* Si0.5Ge0.5(100)-(2×1) with one H per dimer atom, etch step (*Ge)2Ge(OH)2 + H2O(g) + H2O(g) → (*Ge)Ge(OH)3 + *GeH + H2O(g) (H2O breaking the Ge-Ge back bond, with a second H2O as the proton's relay; once the site has reacted with 1 H2O), 1.22 nm² surface cell: transition-state theory on RPBE//r2SCAN+rVV10 (remark: r2SCAN+rVV10 missed its lab check on barriers; a lower path may exist; one random arrangement of the alloy) log10(k/s⁻¹) from the adsorbed state at 25 °C -24.0, log10(k/s⁻¹) from the adsorbed state at 250 °C -8.5
* amorphous SiO2 with 4.1 OH groups/nm², Si atom (in Cl3Si2; bonded to 3 Cl and Si) of the adsorbed product of the step O-H* + (O)2Si(SiCl3)Cl* → (O)3Si(SiCl3)* + HCl (earlier: Si2Cl6 binds at O-H and loses Cl as HCl, then the grafted group loses Cl as HCl to another O-H; SiCl3 = trichlorosilyl), at a coverage of 0.69/nm²: r2SCAN+rVV10 (remark: one small patch, and a learned potential made the glass; the surface is metastable, as it has a lower form; the product may have lower forms) length of the shortest silicon–chlorine bond 2.03 angstrom, longest Si–Cl bond length 2.04 angstrom, d_Si-Si 2.32 angstrom, height above the topmost non-hydrogen atom of the adsorbate-free surface 2.2 angstrom
* transition state of the gas-phase protolysis Mo(CH2CHCH2)Cp(CO)2 + HCOOH → Mo(CH2CHCH2)(HCOO)(CO)2 + CpH, reaction path with spin multiplicity 1: ωB97X-D3(BJ) interatomic distance R(Mo-C) of the cleaving bond 2.50 angstrom, Mayer bond order of the breaking Mo–C bond 0.65, interatomic distance R(H-O) of the cleaving bond 1.19 angstrom, Mayer bond order of the breaking H–O bond 0.46, forming Mo–O bond length 2.30 angstrom, Mayer bond order of the developing molybdenum–oxygen bond 0.62
* TiSi2 [Fddd], C54 structure, axes b < a < c, in tension along [110], other stresses relaxed: r²SCAN deformation energy ΔE at 17.5% strain in tension 233.2 meV/atom
* Br/Cu(110) with 16.7 Br atoms nm⁻² adsorbed on the originally clean surface, removal of one surface atom as CuBr(g), 0.72 nm² surface cell: RPBE//r2SCAN+rVV10 (remark: not checked against measurements; a rebuilt layer, which a real surface needn't reach; an upper bound) removal energy of the most easily removed site found, with surface species providing any ligands 1.50 eV
* amorphous indium gallium oxide with an atomic In:Ga ratio of 1:1, O atom (bonded to 2 In and 1 Ga; 3.52 Å from the defect) at an O vacancy (charge 0; the missing O was bonded to 4 In; nearest metals In at 1.7 Å, In at 2.1 Å, In at 2.5 Å, In at 2.6 Å and Ga at 3.8 Å): LAK on r2SCAN geometries (remark: such values missed their lab check; a learned potential made the glass; includes a lasting rearrangement of the glass) ¹⁷O quadrupolar coupling constant C_Q 5.35 MHz
* LiTaO3 [R3c], LiNbO3-type structure, in tension along [0001], other stresses relaxed: r²SCAN lateral strain in the [2-1-10] direction at 1% elongation -0.3 %, lateral strain in the [2-1-10] direction at 2.5% elongation -0.7 %, lateral strain in the [2-1-10] direction at 5% elongation -1.3 %, lateral strain in the [2-1-10] direction at 7.5% elongation -1.8 %, lateral strain in the [2-1-10] direction at 10% elongation -2.3 %, lateral strain in the [2-1-10] direction at 12.5% elongation -2.7 %
* Si-N bond breaking by OH⁻(aq) in SiBN modeled as a Si(OH)3-NHBH2 cluster, with 3 extra explicit water molecules and 1 M etchant, via an associative route: LC-ωPBE-D3(BJ)/SMD//B3LYP-D4 (remark: this method missed its lab check; ωB97M-V's Si-N barriers are far below those from measured etch rates) ΔG‡ at 25 °C (maximum rise in G from the reactants or any prior minimum) 79.5 kJ mol⁻¹, per-bond log10 TST rate (rate in s⁻¹) for 1 M etchant at T = 25 °C -1.1
* gas-phase DEA reaction IrO2F2 + e⁻ → IrO2F⁻ + F: ωB97M-V//ωB97X-D3(BJ) (remark: not checked against measurements) thermochemical threshold Eth(0 K) -0.65 eV
* an isolated pair of neutral Li and Mn atoms, lowest electronic state found: scalar-relativistic r2SCAN HOMO level at 2.2 Å separation -2.52 eV, HOMO level at 2.4 Å separation -2.34 eV
* clean W(110), C atom (in C5MoO5; bonded to O and Mo; one of 3 alike) of reacted Mo(CO)6 (split into C5MoO5 (on W) and CO (on W)), at a coverage of 0.88/nm²: PBEsol ΔSCF on r2SCAN+rVV10 geometries (remark: not checked against measurements; other products may be lower) C 1s core-level shift (work function of the adsorbate-free surface added) with respect to C bound to O and Mo in gaseous molybdenum hexacarbonyl -2.55 eV
* Ba-doped antipolar orthorhombic Pbca ZrO2 with 3.12% Ba on the cation sites and 1.56% charge-compensating O vacancies on the O sites, film constrained in plane to the (001) net of the polar phase, biaxially strained by +2%, own lowest-energy orientation, alloy modeled by one Zr31BaO63 SQS: PBEsol (remark: not checked against measurements) total energy difference with respect to the Pca2_1 ferroelectric film -23.8 meV per formula unit